ωB97M-V without VV10//ωB97X-D3(BJ) gives gaseous ReO3Br (name: bromotrioxorhenium) a net dipole moment of 2.00 D.

PBE0-D3(BJ) gives gaseous Hf(NMe2)3(StBu) a magnitude of the dipole moment of 2.28 D, an E(HOMO) of -6.02 eV, a computed ΔE_HOMO-LUMO of 5.68 eV, a ZPE correction to the electronic energy of 965.0 kJ/mol, a standard molar entropy S°_m(298 K) of 676 J/(mol K) and an ω of the strongest IR band (harmonic) of 2969 cm-1.

scalar-relativistic r2SCAN predicts that an isolated neutral Ru–I atom pair (lowest-energy state found, μ > 0 for I(δ+) polarity) has an electric dipole moment μ(r = 0.8 Å) of 2.90 D, an electric dipole moment μ(r = 0.9 Å) of 2.51 D, an electric dipole moment μ(r = 1 Å) of 1.85 D, an electric dipole moment μ(r = 1.1 Å) of 0.53 D, an electric dipole moment μ(r = 1.2 Å) of 0.73 D and an electric dipole moment μ(r = 1.3 Å) of 0.78 D.

scalar-relativistic r2SCAN gives an isolated pair of neutral N and Te atoms (lowest electronic state found, positive if the Te end is positive) an electric dipole moment μ(r = 0.15 Å) of -1.46 D, an electric dipole moment μ(r = 0.2 Å) of -1.86 D, an electric dipole moment μ(r = 0.25 Å) of -2.35 D, an electric dipole moment μ(r = 0.3 Å) of -2.75 D, an electric dipole moment μ(r = 0.35 Å) of -3.51 D and an electric dipole moment μ(r = 0.4 Å) of 2.32 D.

scalar-relativistic r2SCAN predicts that an isolated pair of neutral Mg and Ni atoms (lowest electronic state found, positive if the Ni end is positive) has an electric dipole moment μ(r = 0.15 Å) of -4.08 D, an electric dipole moment μ(r = 0.2 Å) of -4.22 D, an electric dipole moment μ(r = 0.25 Å) of -4.06 D, an electric dipole moment μ(r = 0.3 Å) of -0.35 D, an electric dipole moment μ(r = 0.35 Å) of 0.14 D and an electric dipole moment μ(r = 0.4 Å) of 0.47 D.

ωB97M-V without VV10//ωB97X-D3(BJ) predicts that gaseous BH3(thf) (name: trihydrido(tetrahydrofuran)boron) has a net dipole moment of 5.51 D.

scalar-relativistic r2SCAN predicts that an isolated pair of neutral Sb and Ba atoms (lowest electronic state found, positive if the Ba end is positive) has an electric dipole moment μ(r = 0.8 Å) of -0.17 D, an electric dipole moment μ(r = 0.9 Å) of 1.50 D, an electric dipole moment μ(r = 1 Å) of 1.86 D, an electric dipole moment μ(r = 1.1 Å) of 3.14 D, an electric dipole moment μ(r = 1.2 Å) of 4.21 D and an electric dipole moment μ(r = 1.3 Å) of 4.71 D.

scalar-relativistic r2SCAN gives an isolated neutral Be–Kr atom pair (lowest-energy state found, μ > 0 for Kr(δ+) polarity) an electric dipole moment μ(r = 0.1 Å) of 0.66 D, an electric dipole moment μ(r = 0.125 Å) of 0.48 D, an electric dipole moment μ(r = 0.15 Å) of 0.31 D, an electric dipole moment μ(r = 0.2 Å) of 0.16 D, an electric dipole moment μ(r = 0.25 Å) of 0.28 D and an electric dipole moment μ(r = 0.3 Å) of -0.04 D.

ωB97M-V without VV10//ωB97X-D3(BJ) gives gaseous GeFI2 (name: fluorodiiodogermyl radical) a net dipole moment of 1.55 D.

scalar-relativistic r2SCAN gives an isolated neutral Be–W atom pair (lowest-energy state found, μ > 0 for W(δ+) polarity) an electric dipole moment μ(r = 0.15 Å) of 0.14 D, an electric dipole moment μ(r = 0.2 Å) of 0.21 D, an electric dipole moment μ(r = 0.25 Å) of 0.64 D, an electric dipole moment μ(r = 0.3 Å) of 0.85 D, an electric dipole moment μ(r = 0.35 Å) of 1.03 D and an electric dipole moment μ(r = 0.4 Å) of 1.21 D.

ωB97M-V without VV10//ωB97X-D3(BJ) gives gaseous FeH2 (name: iron dihydride) a net dipole moment of 0.01 D.

ωB97M-V without VV10//ωB97X-D3(BJ) predicts that gaseous GeCl2(NCMe) (name: (acetonitrile)dichlorogermanium) has a net dipole moment of 7.07 D.

ωB97M-V without VV10//ωB97X-D3(BJ) predicts that gaseous Rh(C2H4) (name: (ethylene)rhodium) has a net dipole moment of 1.60 D.

scalar-relativistic r2SCAN gives an isolated pair of neutral Rh and Pb atoms (lowest electronic state found, positive if the Pb end is positive) an electric dipole moment μ(r = 1.5 Å) of 1.28 D, an electric dipole moment μ(r = 1.6 Å) of 0.99 D, an electric dipole moment μ(r = 1.8 Å) of 0.34 D, an electric dipole moment μ(r = 2 Å) of 0.11 D, an electric dipole moment μ(r = 2.2 Å) of 0.19 D and an electric dipole moment μ(r = 2.4 Å) of 0.82 D.

ωB97X-D3(BJ) gives gaseous Al(CH3CH(CH3)O)(SiCl2CH3)(CH3) a net dipole moment of 2.17 D.

PBE0-D3(BJ) gives gaseous BiMe2(NHMe) a magnitude of the dipole moment of 1.02 D, an E(HOMO) of -6.22 eV, a computed ΔE_HOMO-LUMO of 5.83 eV, a ZPE correction to the electronic energy of 328.4 kJ/mol, a standard molar entropy S°_m(298 K) of 408 J/(mol K) and an ω of the strongest IR band (harmonic) of 2979 cm-1.